Simulation summary

Li2CaSnTe2Se2 (Fmm2) by GGA-PBEsol (remark: doubtful) => total (electronic + ionic) dielectric constant 18.3
CaBaOSe (P63mc), on the lattice of BaCaOS by GGA-PBEsol => total (electronic + ionic) dielectric constant 9.3
Mg3N2 (R-3c) by r2SCAN meta-GGA => total (electronic + ionic) dielectric constant 11.8
Ba3AsCl3 (Pm-3m) by GGA-PBEsol (remark: doubtful) => total (electronic + ionic) dielectric constant 14.6
Zn2ScSbS5O (P1) by GGA-PBEsol (remark: doubtful) => total (electronic + ionic) dielectric constant 24.5
H4PbNCl3 (R3), +2.25% shear strain between [1-100] and [0001] by r2SCAN meta-GGA => total (electronic + ionic) dielectric constant 16.5
Zn2SbN3 (Cmc21), on the lattice of Zn2PN3 by GGA-PBEsol (remark: doubtful) => total (electronic + ionic) dielectric constant 11.0
RbSrCaO6I (R3), at 10 GPa by r²SCAN+D4 => total (electronic + ionic) dielectric constant 8.8
NaAlS2 (I-4m2) by GGA-PBEsol => total (electronic + ionic) dielectric constant 11.9
CuLa2LiO2S2 (P-4m2), +1.6% biaxial strain in the (100) plane by r²SCAN+D4 => total (electronic + ionic) dielectric constant 19.6
rhombohedral perovskite NbKO3 by r2SCAN meta-GGA => total (electronic + ionic) dielectric constant 33.4; vs measured: NbKO3 (Amm2): static permittivity = 1000 (single crystal, component paired with r42)
Zn3MgSe3Te (Amm2), -1.5% biaxial strain in the (001) plane by GGA-PBEsol (remark: doubtful) => total (electronic + ionic) dielectric constant 9.8